DFT results

| Crystal | Space group | Method | Remark | Excess enthalpy over a mechanical mixture of Cc In2GaSb3 and Cc Al2GaSb3 [meV/atom] |
|---|---|---|---|---|
| Al3InGa2Sb6 | No. 1 | HSE03 | doubtful: it includes the strain energy of another functional's geometry | 2.934 |